formula & space group & case & functional & result & experiment \\
\hline
Ge7Si & P3m1, #156 & uniaxial strain ∥ [11-20]: -0.75% & PBEsol & lattice parameter a 3.988 Å; unit cell dimension c 13.10 Å; crystal density 4.964 g cm⁻³; average nearest-neighbor distance 2.435 Å; minimum first-shell coordination distance d_min of Ge 2.423 Å; longest center-to-vertex distance in the Ge coordination polyhedron 2.473 Å & - \\
Cu2Cd & P63/mmc & +1% uniaxial strain along [11-20] & PBEsol & lattice parameter a 4.965 Å; unit cell dimension c 15.82 Å; crystal density 9.354 g cm⁻³; average nearest-neighbor distance 2.579 Å; minimum first-shell coordination distance d_min of Cu 2.447 Å; longest center-to-vertex distance in the Cu coordination polyhedron 2.919 Å & unstrained Cu2Cd (MgNi2 type, P63/mmc): a = 5, c = 16.17 Å \\